{"compound": "Mo3 Te8 W1", "space_group": "P-6m2, #187", "system": "neutral Mo-on-Te antisite (MoTe) (site 4 of 4), 36-atom cell, chemical potentials of the pure elements", "method": "rVV10", "formation energy [eV]": 3.8}
{"compound": "K3 O9 Sb2 Ta1", "space_group": "P-3m1, #164", "system": "neutral Sb monovacancy (VSb), 30-atom cell, chemical potentials of the pure elements", "method": "MACE-MPA-0 (machine-learned potential)", "formation energy [eV]": 10.9}
{"compound": "WSe2 (tungsten diselenide)", "system": "neutral W-on-Se antisite (WSe) in a sheet, 36-site supercell, μ_W at the W-rich limit", "method": "MACE-MPA-0 (machine-learned potential)", "formation energy [eV]": 3.5}
{"compound": "Ga2 Se1 Te1", "space_group": "P3m1, #156", "system": "neutral Te monovacancy (VTe) (site 2 of 2), 32-atom cell, chemical potentials of the pure elements", "method": "PBE+D3(BJ)", "formation energy [eV]": 2.3}
{"compound": "Al4 Ga1 N6 Y1", "space_group": "Cm, #8", "system": "neutral N monovacancy (VN) (site 1 of 6), 36-atom cell, chemical potentials of the pure elements", "method": "DFT-PBEsol", "formation energy [eV]": 3.0}
{"compound": "Hg2 Sr3", "space_group": "P4/mbm, #127", "system": "neutral Sr monovacancy (VSr) (4-fold site), 30-site supercell, μ_Sr at the Sr-rich limit", "method": "PET-MAD-S 1.6 (machine-learned potential)", "formation energy [eV]": 0.9}
{"compound": "Hf1 N2 Ti1", "space_group": "P4/mmm, #123", "system": "neutral Hf-on-Ti antisite (HfTi), in-plane strain: +2% biaxial, plane: (001), cell size: 32 atoms, μi = μi(pure element)", "method": "SevenNet-l3i5 (machine-learned potential)", "formation energy [eV]": -0.2}
{"compound": "S5 Te3 W4", "space_group": "Pm, #6", "system": "neutral S monovacancy (VS) (site 1 of 5), 24-atom cell, chemical potentials of the pure elements", "method": "DFT (LDA)", "remark": "doubtful: it includes the strain energy of another functional's geometry", "formation energy [eV]": 4.1}
{"compound": "Ge1 Sb2 Se2 Te2", "space_group": "R3m, #160", "system": "neutral Ge-on-Sb antisite (GeSb) (next to 3 Sb and 3 Te), 28-atom cell, chemical potentials of the pure elements", "method": "DFT (LDA)", "remark": "doubtful: it includes the strain energy of another functional's geometry", "formation energy [eV]": 0.4}
{"compound": "N2 Nb1 Ta1", "space_group": "Imm2, #44", "system": "neutral Ta monovacancy (VTa), 36-atom cell, chemical potentials of the pure elements", "method": "DFT-PBEsol", "formation energy [eV]": 4.1}
{"compound": "zinc-blende InAs", "space_group": "F-43m", "system": "neutral As interstitial, 32-atom cell, As-rich", "method": "DFT-PBEsol", "formation energy [eV]": 2.6}
{"compound": "HfZrO4 (HZO)", "space_group": "Pmmn, #59", "system": "neutral Hf monovacancy (VHf), 48-atom cell, chemical potentials of the pure elements", "method": "DFT-PBE", "remark": "doubtful: it includes the strain energy of another functional's geometry", "formation energy [eV]": 17.1}
{"compound": "Ge3 N8 Si2 Zr1", "space_group": "R-3m, #166", "system": "neutral N monovacancy (VN) (next to 1 Si), 28-atom cell, chemical potentials of the pure elements", "method": "PET-OMat-S (machine-learned potential)", "formation energy [eV]": 1.7}
{"compound": "Cd2 Mg1 O4 Zn1", "space_group": "Pm, #6", "system": "neutral Cd monovacancy (VCd) (site 2 of 2), 32-atom cell, chemical potentials of the pure elements", "method": "vdW-DF-C09", "remark": "doubtful: it includes the strain energy of another functional's geometry", "formation energy [eV]": 5.5}
{"compound": "C4 La1 Ni2 Y1", "space_group": "Pmm2, #25", "system": "neutral La-on-Y antisite (LaY), 32-atom cell, chemical potentials of the pure elements", "method": "PET-MAD-S 1.6 (machine-learned potential)", "formation energy [eV]": 0.1}
{"compound": "Ge1 N8 Si5", "space_group": "Pm, #6", "system": "neutral Si self-interstitial (Si_i), 28-atom cell, chemical potentials of the pure elements", "method": "PBE+D3(BJ)", "remark": "doubtful: it includes the strain energy of another functional's geometry", "formation energy [eV]": 4.7}